Computed values

Calculations on Na3Sr2MoO6 [C2/m] with hybrid DFT (HSE06) yield a maximum absolute local magnetic moment on Mo (atomic-sphere integration) of 0.55 μ_B.

Calculations on BaNiCo3O8 [R-3m] with hybrid DFT (HSE06) yield a maximum absolute local magnetic moment on Ni (atomic-sphere integration) of 1.60 μ_B, a maximum absolute local magnetic moment on Co (atomic-sphere integration) of 0.93 μ_B and a maximum absolute local magnetic moment on O (atomic-sphere integration) of 0.13 μ_B.

Calculations on K2MnCl6 [Fm-3m] with hybrid DFT (HSE06) yield a maximum absolute local magnetic moment on Mn (atomic-sphere integration) of 3.18 μ_B.

With hybrid DFT (HSE06), we obtain for Na2CuV2O4F6·2H2O [P2_1/c] a maximum absolute local magnetic moment on Cu (atomic-sphere integration) of 0.78 μ_B.